{"compound": "SiC", "space_group": "P63mc", "system": "γ-line for a rigid shift of 1/3[-12-10] on the (10-10) plane, slip plane in the smaller of the interplanar spacings, 0.89 Å", "method": "HSE06 on r2SCAN geometries", "remark": "not checked against measurements", "unstable stacking fault energy (relaxed only along the normal) [mJ/m²]": 4743}
{"compound": "Mo", "space_group": "Im-3m", "system": "slip by [001] on (110)", "method": "LDA on r2SCAN geometries", "remark": "not checked against measurements", "unstable stacking fault energy (relaxed only along the normal) [mJ/m²]": 2610}
{"compound": "gallium antimonide GaSb", "space_group": "F-43m", "system": "γ-line for a rigid shift of 1/6[11-2] on the (111) plane, glide set, hole-doped to 10×10²⁰ h⁺/cm³", "method": "HSE06 on r2SCAN geometries", "remark": "not checked against measurements; the cell has little or no gap", "unstable stacking fault energy (relaxed only along the normal) [mJ/m²]": 854, "fault energy after the whole slip (relaxed only along the normal) [mJ/m²]": 35.5}
{"compound": "zinc oxide ZnO", "space_group": "P63mc", "system": "shear displacement by [0001] across the (10-10) plane, slip between atomic layers separated by 1.87 Å", "method": "DFT-r2SCAN", "remark": "not checked against measurements; a relaxation didn't converge; the crystal came apart on this path, so it's no barrier to slip", "unstable stacking fault energy (relaxed only along the normal) [mJ/m²]": 2596, "fraction of the slip at the energy's maximum (relaxed only along the normal)": 0.5, "greatest restoring stress (relaxed only along the normal) [GPa]": 21.47}
{"compound": "nickel silicide NiSi2", "space_group": "Fm-3m", "system": "shear displacement by [100] across the (001) plane, interplanar spacing at the slip plane 1.31 Å, 3% compressive strain normal to the slip plane, work against the constant normal stress included", "method": "PBEsol on r2SCAN geometries", "remark": "not checked against measurements", "unstable stacking fault energy (relaxed only along the normal) [mJ/m²]": 1729}
{"compound": "hafnium silicide HfSi2", "space_group": "Cmcm", "system": "shear displacement by [10-1] across the (010) plane, slip between adjacent atomic layers 1.55 Å apart, cell setting with c < a < b", "method": "RPBE on r2SCAN geometries", "remark": "not checked against measurements", "unstable stacking fault energy (also relaxed sideways) [mJ/m²]": 1253}
{"compound": "aluminum nitride AlN", "space_group": "F-43m", "system": "γ-line for a rigid shift of 1/2[1-10] on the (111) plane, slip between the closely spaced atomic planes (glide set)", "method": "PBEsol on r2SCAN geometries", "remark": "not checked against measurements", "unstable stacking fault energy (relaxed only along the normal) [mJ/m²]": 8109}
{"compound": "BP", "space_group": "F-43m", "system": "slip by 1/6[11-2] on (111), in the glide set, beside an intrinsic fault, as in twinning", "method": "LDA on r2SCAN geometries", "remark": "not checked against measurements", "unstable stacking fault energy (relaxed only along the normal, relative to the perfect crystal) [mJ/m²]": 2863, "fault energy after the whole slip (relaxed only along the normal, relative to the perfect crystal) [mJ/m²]": 7.3}